Task: estimate the PBE0-D3(BJ) result for gaseous ZnEt2(NH2Me).
Answer: permanent dipole moment 3.30 D, E_HOMO -5.93 eV, calculated ΔE_HOMO-LUMO 5.46 eV, ZPE correction to the electronic energy 512.2 kJ mol⁻¹, S°_298 455 J/(mol K) and harmonic ν̃ of the most intense IR band 3008 1/cm

Task: estimate the PBE0-D3(BJ) result for gaseous [HfF4]2.
Answer: permanent dipole moment 0.01 D, E_HOMO -12.15 eV, calculated ΔE_HOMO-LUMO 10.78 eV, ZPE correction to the electronic energy 45.5 kJ mol⁻¹, S°_298 506 J/(mol K) and harmonic ν̃ of the most intense IR band 490 1/cm

Q: What does PBE0-D3(BJ) give for gaseous SbI?
A: The permanent dipole moment is 1.40 D, the E_HOMO is -6.26 eV, the calculated ΔE_HOMO-LUMO is 3.21 eV, the ZPE correction to the electronic energy is 1.3 kJ mol⁻¹, the S°_298 is 268 J/(mol K) and the harmonic ν̃ of the most intense IR band is 211 1/cm.

Q: What does ωB97X-D3(BJ) give for gaseous BBr2OCHO?
A: The permanent dipole moment is 2.09 D.

Q: What does ωB97X-D3(BJ) give for gaseous Ni(CH3O)Cl?
A: The permanent dipole moment is 3.22 D.

Task: estimate the scalar-relativistic r2SCAN result for an isolated pair of neutral Li and Ne atoms (lowest electronic state found, positive if the Ne end is positive).
Answer: dipole moment with the atoms 0.05 Å apart -0.01 D, dipole moment with the atoms 0.07 Å apart 0.11 D, dipole moment with the atoms 0.1 Å apart 0.45 D, dipole moment with the atoms 0.125 Å apart 0.55 D, dipole moment with the atoms 0.15 Å apart 0.36 D and dipole moment with the atoms 0.2 Å apart -0.28 D

Task: estimate the PBE0-D3(BJ) result for gaseous ZnMe2(PH3).
Answer: permanent dipole moment 1.57 D, E_HOMO -6.94 eV, calculated ΔE_HOMO-LUMO 6.50 eV, ZPE correction to the electronic energy 250.6 kJ mol⁻¹, S°_298 421 J/(mol K) and harmonic ν̃ of the most intense IR band 711 1/cm

Task: estimate the PBE0-D3(BJ) result for gaseous Co(OAc)3.
Answer: permanent dipole moment 0.16 D, E_HOMO -8.15 eV, calculated ΔE_HOMO-LUMO 6.23 eV, ZPE correction to the electronic energy 414.4 kJ mol⁻¹, S°_298 504 J/(mol K) and harmonic ν̃ of the most intense IR band 1552 1/cm